crystal	space group	system	functional	result
rhombohedral lanthanum aluminate	R-3c, rhombohedral	hydrogen-hydrogen pair (H_i–H_i), charge +2, Ci symmetry, atom: one of the defect's two H, with 1 O and 2 La as neighbours	r²SCAN	distance H···O (to the nearest acceptor that the O-H faces) 1.83 Å; distance O···O (to the nearest acceptor that the O-H faces) 2.59 Å; angle O-H···O (to the nearest acceptor that the O-H faces) 132 degrees
cubic yttrium oxide	-	hydrogen-germanium pair (H_i–Ge_Y), charge +2, C1 symmetry, atom: the defect's H, with 1 O and 3 Y as neighbours	r²SCAN	distance H···O (to the nearest acceptor that the O-H faces) 1.79 Å; distance O···O (to the nearest acceptor that the O-H faces) 2.61 Å; angle O-H···O (to the nearest acceptor that the O-H faces) 139 degrees
orthorhombic hafnium oxide	Pca21, orthorhombic	hydrogen-nitrogen pair (H_i–N_O), charge +2, at a 3-fold site of O, C1 symmetry	HSE06 at r2SCAN's lattice	distance H···O (to the nearest acceptor that the defect's H faces) 2.232 Å; bond length N-H (at the defect) 1.014 Å